* Lu7Pd2Te2 (space group #44), r2SCAN cell and atomic positions, with b > c > a: LAK Sharvin conductance per unit area through the (001) plane 0.136 ×10¹⁵ S/m², Sharvin conductance per unit area through the (100) plane 0.459 ×10¹⁵ S/m², Sharvin conductance per unit area through the (010) plane 0.105 ×10¹⁵ S/m², Sharvin conductance per unit area through the (110) plane 0.445 ×10¹⁵ S/m², Sharvin conductance per unit area through the (101) plane 0.426 ×10¹⁵ S/m², Sharvin conductance per unit area through the (011) plane 0.132 ×10¹⁵ S/m²
* monoclinic CoGe (space group C2/m): TASK (remark: not checked against measurements) Sharvin conductance per unit area through the (111) plane 0.800 ×10¹⁵ S/m², mean ballistic G/A, averaged over all planes 0.627 ×10¹⁵ S/m²